DFT results

According to r²SCAN, orthorhombic ZrNbWPd intermetallic [Immm] (uniaxial strain ε = +2% along [010]) (remark: without LO-TO splitting) has a maximum zone-center phonon frequency (no LO-TO splitting) of 242 cm^-1.
At the PET-OMAD-S (machine-learned potential) level, VRuAs [F-43m] shows a v_L (polycrystal) of 5.561 km/s, a polycrystalline transverse sound velocity of 2.510 km/s and an elastic Debye temperature θ_D of 337.2 K.
At the PBEsol level, rhombohedral Cd3Hg2SeTe4 [R3m] shows a formation enthalpy of -0.30 eV/atom.
At the PBEsol+SOC level, CoNi3Ag2 [P2/m] shows a density of electronic states g(E) within roughly 0.2 eV on either side of the Fermi level of 1.252 states/eV per atom, a largest single-site spin moment (m_max) of 1.823 Bohr magnetons and a largest single-atom μ_orb (magnitude) of 0.102 Bohr magnetons.